Simulation summary

[r2SCAN+rVV10] RhZn3Sb3 [P63/mmc]: formation energy = -0.12 eV per atom
[r²SCAN] MoO (molybdenum monoxide) [#166]: net magnetization = 0.00 μ_B/atom
[r2SCAN+U] nickel chromium oxide Ni3Cr2O6 [#12]: net magnetization = 0.00 μ_B/atom
[r²SCAN] BeB2C2 [#59]: crystal density = 2.33 g/cm³, cohesive energy per atom = 6.43 eV per atom
[r2SCAN+rVV10] gallium molybdenum selenide Ga2MoSe6 [#1]: cell volume per atom = 24.6 Å³ per atom
[r2SCAN+rVV10] nickel titanium telluride NiTiTe4 [#13]: crystal density = 6.62 g/cm³, E_hull (compound itself excluded from the hull) = 65 meV per atom, cohesive energy per atom = 3.78 eV per atom, total DOS at the Fermi energy = 0.49 per eV per atom
[r2SCAN+rVV10] Ag2MnSe3S [P3m1]: calculated E_gap = 0.00 eV
[r²SCAN] strontium lanthanum telluride SrLa2Te4 [#122], (100) surface plane: γ_surf = 0.50 J/m^2
[r²SCAN] hafnium titanium chromium arsenide HfTiCr3As5 [#160]: net magnetization = 0.00 μ_B/atom
[r²SCAN] Ti-Co-Cu-Al compound Ti2Co3CuAl2 [#224]: cell volume per atom = 12.6 Å³ per atom
[r²SCAN] tantalum beryllium boride TaBeB [#194]: formation energy = -0.71 eV per atom
[r²SCAN] BaWF8 [P212121]: crystal density = 5.41 g/cm³, E_hull (compound itself excluded from the hull) = -31 meV per atom, cohesive energy per atom = 5.01 eV per atom